- α-cristobalite SiO2(101) with 4.9 single silanols per nm², surface O atom (bonded to H and Si, and to W of the adsorbate; donating an H bond to O; 0.3 Å below the adsorbate-free surface's top heavy atom) beside the adsorbed product of the step O-WF5* + Si2H6 → O-WHF4* + SiH2(SiH3)F (earlier: WF6 binds at O-H and loses F as HF), coverage 0.61 per nm²: r2SCAN on r2SCAN+rVV10 geometries (remark: the product may have lower forms) O Bader charge (ground state) -1.48 e, Bader charge on core-ionised O, counting the hole's positive charge -1.04 e